With ωB97X-D3(BJ), we obtain for gaseous BiBr⁻ (doublet, anion of: bismuth monobromide) a R_Bi–Br of 2.689 Å.